Computed values

a collision-limit estimate on ωB97M-V//PBE0-D3(BJ) gives the gas-phase reaction Mg(hmds)2 → Mg(hmds) + hmds (hmds: bis(trimethylsilyl)amido) (remark: not checked against measurements) a log10 of the upper-bound first-order rate constant (s⁻¹) in the high-pressure limit at 200 °C of -27.0, a log10 of the upper-bound first-order rate constant (s⁻¹) in the high-pressure limit at 300 °C of -18.8 and a log10 of the upper-bound first-order rate constant (s⁻¹) in the high-pressure limit at 400 °C of -13.0.
a collision-limit estimate on ωB97M-V//PBE0-D3(BJ) gives the gas-phase reaction InH3(PMe3) → InH3 + PMe3 (remark: not checked against measurements) a log10 of the upper-bound first-order rate constant (s⁻¹) in the high-pressure limit at 200 °C of 7.8, a log10 of the upper-bound first-order rate constant (s⁻¹) in the high-pressure limit at 300 °C of 9.4 and a log10 of the upper-bound first-order rate constant (s⁻¹) in the high-pressure limit at 400 °C of 10.5.